First-principles data

[DFT-r2SCAN] ScGaO3 in C2/m (remark: doubtful): harmonic mean of the directional hole effective masses = 1.417 m0
[DFT (LDA)] Al2BP3 in P3m1: harmonic mean of the directional hole effective masses = 0.343 m0
[DFT-PBEsol] rhombohedral BaTiO3 (remark: doubtful: the result may have an error that comes from the set-up or the analysis): harmonic mean of the directional hole effective masses = 1.152 m0
[optB86b-vdW] monoclinic GaInO3 in #12 (remark: doubtful): harmonic mean of the directional hole effective masses = 0.671 m0
[DFT-r2SCAN] trigonal PbZnS2 in #156 (remark: doubtful): harmonic mean of the directional hole effective masses = 0.603 m0
[DFT-PBEsol] tetragonal LaLuAl2O6 in #121, biaxially strained by +2.4% in the (100) plane, cell otherwise fixed: harmonic mean of the directional hole effective masses = 0.953 m0, mean biaxial stress (tension positive) = 11.04 GPa
[DFT-PBE] calcite-type ZnCO3: harmonic mean of the directional hole effective masses = 1.750 m0
[GFN1-xTB (tight binding)] monoclinic ordered WSe1.75S0.25 in #8, biaxially strained by -3% in the (001) plane, cell otherwise fixed: harmonic mean of the directional hole effective masses = 0.613 m0, E(ε) − E(0) = 17.26 meV atom⁻¹, mean biaxial stress (tension positive) = -5.570 GPa
[DFT-r2SCAN] cubic SrTiO3, +1% equibiaxial strain in (001) (remark: doubtful): harmonic mean of the directional hole effective masses = 1.205 m0
[DFT-PBEsol] tetragonal ordered Mg0.6Cd0.4O in #139, biaxially strained by +2.4% in the (100) plane, cell otherwise fixed (remark: doubtful): harmonic mean of the directional hole effective masses = 0.685 m0
[DFT-PBEsol] orthorhombic Sb2WO6 in #41, +3% equibiaxial strain in (010) (remark: doubtful): harmonic mean of the directional hole effective masses = 2.630 m0
[DFT (LDA)] monoclinic ordered Hf0.5Ti0.5Cl4 in #3 (remark: doubtful): harmonic mean of the directional hole effective masses = 1.881 m0
[DFT-PBE] SrC2-II in C2/c, -3% uniaxial strain along [001] (remark: doubtful): harmonic mean of the directional hole effective masses = 3.613 m0
[DFT (LDA)] trigonal ZrHfS3Se in #156: harmonic mean of the directional hole effective masses = 0.280 m0
[DFT-PBEsol] Sr2HfTiO6 in Amm2, +2% biaxial strain in the (001) plane (remark: doubtful): harmonic mean of the directional hole effective masses = 1.473 m0
[DFT-PBE] cubic CaSO4 in #216 (remark: doubtful): harmonic mean of the directional hole effective masses = 4.103 m0
[DFT-PBEsol] tetragonal BaSnHf2O6 in #123: harmonic mean of the directional hole effective masses = 0.519 m0
[DFT (LDA)] monoclinic ordered Sn0.125Si0.875C in #6, under +6.75% shear between [010] and [001]: harmonic mean of the directional hole effective masses = 0.678 m0, E(ε) − E(0) = 22.71 meV atom⁻¹, shear stress σ_s = 10.04 GPa
[GLLB-SC] HfO2 in C2/m, -0.8% biaxial strain in the (100) plane (remark: doubtful): harmonic mean of the directional hole effective masses = 4.810 m0
[DFT-r2SCAN] tetragonal CaNb2O6 in #136: harmonic mean of the directional hole effective masses = 2.395 m0
[TPSS] rhombohedral ordered In0.5Al1.5O3 in #146: harmonic mean of the directional hole effective masses = 2.132 m0
[DFT-PBEsol] clinoenstatite-type MgGeO3, +3.6% strain applied along the [001] axis: harmonic mean of the directional hole effective masses = 2.071 m0, E(ε) − E(0) = 8.509 meV atom⁻¹, tension-positive uniaxial stress = 7.269 GPa
[DFT-r2SCAN] monoclinic GaVC2 in #8: harmonic mean of the directional hole effective masses = 2.987 m0
[DFT-PBEsol] alpha-Ga2O3 in #167, +2% strain along [0001], no Poisson relaxation: harmonic mean of the directional hole effective masses = 1.314 m0, E(ε) − E(0) = 3.790 meV atom⁻¹, tension-positive uniaxial stress = 6.634 GPa
[revPBE] monoclinic YNbO4 in #14, -1.2% strain applied along the [001] axis (remark: doubtful: the differences between the cells may be largely numerical noise or rounding): harmonic mean of the directional hole effective masses = 5.091 m0
[DFT-PBE] monoclinic ordered Ge0.25Si0.75O2 in #12: harmonic mean of the directional hole effective masses = 1.316 m0
[PBE+D3(BJ)] orthorhombic Cd7S3Se2Te2 in #44, -1% equibiaxial strain in (010): harmonic mean of the directional hole effective masses = 0.180 m0
[DFT-PBEsol] CsTlTiF6 in P3m1, -1% uniaxial strain along [11-20] (remark: doubtful): harmonic mean of the directional hole effective masses = 2.631 m0
[DFT-PBEsol] monoclinic Li6NbAsO8 in #3 (remark: doubtful): harmonic mean of the directional hole effective masses = 1.829 m0
[DFT (LDA)] Ba2AlTaO6 in P4/mmm (remark: doubtful): harmonic mean of the directional hole effective masses = 1.317 m0
[GFN1-xTB (tight binding)] β-Si3N4, -1.5% equibiaxial strain in (0001): harmonic mean of the directional hole effective masses = 1.635 m0, E(ε) − E(0) = 6.605 meV atom⁻¹, mean biaxial stress (tension positive) = -6.306 GPa
[GLLB-SC] monoclinic Ga3Al2P4As in #8, +2% strain applied along the [001] axis: harmonic mean of the directional hole effective masses = 0.295 m0